First-principles data

CsCrVI6 [P312]; r2SCAN+U+rVV10; site-resolved magnetic moment (Cr) 3.24 μB; site-resolved magnetic moment (V) 2.65 μB; site-resolved magnetic moment (I) -0.06 μB
Cu1 Mg1 Mn3 O8 [C2/m, monoclinic]; r2SCAN+U; site-resolved magnetic moment (Cu) -0.68 μB
Cl12 Cu3 Li4 Rb1 [Im-3, cubic]; DFT-r2SCAN; site-resolved magnetic moment (Cu) 0.40 μB; site-resolved magnetic moment (Cl) 0.05 μB
Ba4 Bi1 Sn1 [I41/amd, tetragonal]; DFT-r2SCAN; site-resolved magnetic moment (Ba) 0.05 μB; site-resolved magnetic moment (Sn) -0.04 μB